We ran optB88-vdW on the (110) facet of ScZrIrAg (space group F-43m) (7.0-Å-thick slab) and found that its calculated VBM–CBM gap is 0.00 eV.